| crystal | space group | method | B0 [GPa] | lab value |
|---|---|---|---|---|
| LiHf2N3 | Immm | r²SCAN | 200 | - |
| CaIn3P3 | P3m1 | r²SCAN | 61 | - |
| RbSn2P3O12 | R-3c | r²SCAN | 130 | - |
| CrMgN2 | R-3m | r²SCAN | 212 | - |
| NbPmO4 | C2/c | r²SCAN | 133 | - |
| Na2BaHgSb2 | P3m1 | r²SCAN | 32 | - |
| BiLiNa2O4 | P2/c | r²SCAN | 73 | - |
| fluorite thorium dioxide | - | r²SCAN | 200 | bulk modulus = 193 GPa (fluorite, single crystal, from stiffness constants) |
| CuBaF4 | Cmc2_1 | r²SCAN+rVV10 | 65 | - |
| NbEuN2 | R-3m | r²SCAN | 208 | - |
| InAuS2 | R-3m | r²SCAN | 68 | - |
| Sc3Dy2S6 | C2/m | r²SCAN | 85 | - |
| FeWGe | F-43m | r²SCAN | 235 | - |
| ZrPtSe4 | R-3m | r²SCAN+rVV10 | 38 | - |
| Al3Co8B6 | Cmmm | r²SCAN | 233 | - |
| InCsF3 | Fm-3m | r²SCAN+rVV10 | 41 | - |